DFT results

* O_i in amorphous InGaZnO<sub>4</sub> with a low mass density of 5.53 g/cm³, site whose q = 0 optimized structure is a peroxide, cation distances 1.96 Å (Zn) and 2.13 Å (In) for one O, 2.18, 2.24 and 2.33 Å (all In) for the other, n-type limit with E<sub>F</sub> at the CBM, ½O<sub>2</sub> reservoir: HISS (remark: a learned potential made the glass; not checked against measurements, and a related check on crystals missed; one site in one model; includes a lasting rearrangement of the glass) energy required to form the defect in charge state -2 -2.19 eV
* CNTi<sub>2</sub> (space group I4<sub>1</sub>/amd, #141), interstitial palladium (Pd<sub>i</sub>) diffusion, ordered phase of the alloy: optB86b-vdW on r2SCAN geometries (remark: not checked against measurements) E<sub>m</sub> along [100] 2.04 eV, E<sub>m</sub> (3D) 2.31 eV, dissolution energy of Pd at the rate-limiting saddle point (reference: bulk palladium) 9.83 eV, energy of the true interstitial relative to the lowest-energy configuration, in which it occupies a host site 1.47 eV, interstitial migration energy E<sub>m</sub> along a path that never takes a substitutional site 0.57 eV
* tungsten silicide (space group I4/mmm, #139), interstitial phosphorus (P<sub>i</sub>) diffusion, path involves Si kick-out, forming P_Si: r2SCAN+rVV10 on rescaled r2SCAN geometries (remark: not checked against measurements; reaching this path from the most stable site may cost more) diffusion barrier along [001] without ZPE correction 1.24 eV, activation energy for migration parallel to [001] including r2SCAN zero-point energy 1.22 eV
* zinc diffusion along the Σ11 (113)[1-10] symmetric tilt grain boundary in face-centered cubic rhodium: RPBE (remark: the same calculation in r2SCAN missed its lab check) activation energy for diffusion along [1-10] (including any defect formation energy) 2.14 eV, activation energy for diffusion along [33-2] (including any defect formation energy) 2.91 eV, change in diffusion activation energy from bulk to boundary (direction of lowest activation energy) -1.10 eV, E<sub>a</sub>,gb(min) − E<sub>a</sub>,bulk + ΔE<sub>seg</sub> -1.22 eV